Formula	Space group	System	Method	Remark	Result
fluorinated wurtzite ZnO(10-10), with 11.9 F per nm²	-	Cl atom (in Cl3Hf; bonded to Hf, and to 2 Zn of the surface) of reacted HfCl4 (split into Cl3Hf (on F, O and Zn) and Cl (on Zn)), adsorption density 0.75 nm⁻²	r2SCAN ΔSCF on r2SCAN+rVV10 geometries	not checked against measurements; the surface is metastable, as it has a lower form; other products may be lower	Cl 2p3/2 CLS vs. Hf-bonded Cl in gas-phase HfCl4 -0.10 eV; initial-state part of BE(Cl 2p3/2) − BE(2p3/2 of Hf-bonded Cl in HfCl4 gas) 1.24 eV; final-state contribution to the Cl 2p3/2 core-level shift relative to Cl bonded to Hf in gas-phase HfCl4 -1.34 eV
hydroxylated monoclinic HfO2(-111) slab carrying 2.3 bridging and 2.3 terminal OH groups per square nanometer	-	band of the antisymmetric C-H stretch of CH3 bonded to C (2 modes per cell) at the reacting site after the step O-H* + ZnEt2 → O-ZnEt* + C2H6, 1.3 nm² surface cell	r2SCAN+rVV10	not checked against measurements; the product may have lower forms	I_IR per cell (E ⊥ surface) 35 km/mol
SiO2 over Si3N4	-	N atom (bonded to 2 Si at 1.62 Å with an angle of 128°; 3.5 Å from the defect's centre; 3.7 Å into the amorphous Si3N4 from the interface) at an N vacancy (charge -1; 5.8 Å into the amorphous Si3N4 from the interface) in a stack	HSE06 ΔSCF	atoms' shifts narrowly missed their lab check; one small model of the interface	ΔE_B(N 1s) referenced to the average line position inside the a-Si3N4 layer without the defect -2.80 eV
3C-SiC	F-43m	interstitial Ti, charge +4, no free-carrier scattering, 1e20 defects/cm³	HSE06 (partly with r2SCAN force constants) + T-matrix and Boltzmann transport	the same calculation in r2SCAN missed its lab check on dopants that give free carriers; the defect's scattering is probably a little low; from a small supercell, whose images affect the defect strongly	average defect scattering rate of 2 THz phonons from the force-constant difference alone 0.11 ns⁻¹; average defect scattering rate of 3 THz phonons from the force-constant difference alone 0.69 ns⁻¹; average defect scattering rate of 4 THz phonons from the force-constant difference alone 2.7 ns⁻¹; average defect scattering rate of 6 THz phonons from the force-constant difference alone 21 ns⁻¹; average defect scattering rate of 8 THz phonons from the force-constant difference alone 170 ns⁻¹; average defect scattering rate of 12 THz phonons from the force-constant difference alone 220 ns⁻¹
O vacancy with added N near the amorphous Al2O3/amorphous InGaZnO4 interface	-	at a depth of 0.7 Å in amorphous InGaZnO4 from interface 2	HSE06	one site in one model	integrated spin density in charge state +2 1 μ_B; shortest bond length of the N atom, to O, charge state +2 1.327 Å; Q(N) from IAO analysis, charge state +2 -0.26 e; maximum on-site spin moment from Hirshfeld partitioning, on N, charge state +2 0.61 μ_B
TiS	P-6m2	r2SCAN structure	LAK + Boltzmann transport with a constant mean free path	the same calculation in r2SCAN missed its lab check	Hall carrier density at 295 K from the absolute value of the average Hall coefficient 0.189 ×10²² cm⁻³; Hall mobility per nanometre of carrier mean free path (T = 295 K) 3.57 cm2/V·s
solid Ag(C8H23Si3)(C11H20N2) (C8H23Si3 has SMILES CC[Si-]([Si](C)(C)C)[Si](C)(C)C, C11H20N2 has SMILES CC(C)(C)n1[c-][n+](C(C)(C)C)cc1)	-	P-1 phase, molecular solid, 2 formula units in each primitive cell	r2SCAN-D4//rev-vdW-DF2	the same calculation in rev-vdW-DF2 missed its lab check on differences between like compounds	sublimation energy excluding zero-point and thermal contributions 139.4 kJ mol⁻¹; ΔH_subl at T = 298 K 135.5 kJ mol⁻¹; dispersion component (D4) of the static energy of sublimation 93.4 kJ mol⁻¹
gaseous GaMe2(OtBu)	-	name: (tert-butoxo)dimethylgallium	ωB97M-V without VV10//ωB97X-D3(BJ)	not checked against measurements	static electronic polarizability (α_xx + α_yy + α_zz)/3 16.1 Å^3
amorphous In-Ga-Zn oxide (In:Ga:Zn = 2:1:1)	-	O atom (neighbours In at 2.09 Å (which has 5 O), In at 2.16 Å (6 O), Zn at 2.33 Å (5 O), In at 2.38 Å (6 O); 2.59 Å from the defect) at interstitial H (charge -1; as H on metal; nearest metals Ga at 1.6 Å, Zn at 2.4 Å, In at 2.7 Å, In at 3.3 Å and In at 3.3 Å)	LAK ΔSCF on r2SCAN geometries	not checked against measurements; a learned potential made the glass; usually not the lowest form at this charge; without the cell's charged background, about 0.2 eV higher per unit of positive charge	O 1s chemical shift in binding energy, referenced to the average of all O sites in the defect-free film -0.98 eV
gas-phase ligand substitution of TaCl5 with SiH3N(CH3)2, giving Ta(N(CH3)2)Cl4 and releasing SiH3Cl	-	-	ωB97X-D3(BJ)	-	r(Ta–N) for the bond formed in the first product 1.90 Å; Mayer bond order (MBO) of the newly formed Ta–N bond in the first product 1.35; first product's Hirshfeld charge on tantalum 0.63 e; new Si–Cl bond length in the second product 2.05 Å; Si-Cl Mayer BO (bond formed, product 2) 1.13; Hirshfeld charge of the silicon atom in the second product 0.34 e
α-cristobalite SiO2(101) with 4.9 Q³ silanols/nm²	-	Si atom (in C3H8Si; bonded to 3 C, and to O of the surface) of the adsorbed product of the step O-SiMe3* + H → O-SiMe2(CH2)* + H2 (earlier: SiMe3(NMe2) binds at O-H and loses NMe2 as HNMe2), adsorption density 0.61 nm⁻²	HSE06 ΔSCF on r2SCAN+rVV10 geometries	not checked against measurements; the product may have lower forms	binding-energy shift ΔE_B of the Si 2p3/2 level from that of Si bound to N and 3 C in gaseous (CH3)3SiN(CH3)2 0.83 eV
beta-Si3N4	-	carbon–carbon defect pair (C_Si–C_Si), charge -4, C1 but nearly Cs symmetry, atom: the defect's C nearest to C, with 1 C and 2 N as neighbours	r²SCAN	the structure may be metastable in r2SCAN; further local modes may be missing	on-site force constant along the stiffest axis (all other atoms fixed) 81.5 eV/Å²; on-site force constant along the intermediate principal axis (all other atoms fixed) 40.7 eV/Å²; lowest eigenvalue of the single-atom Hessian (all other atoms frozen) 10.7 eV/Å²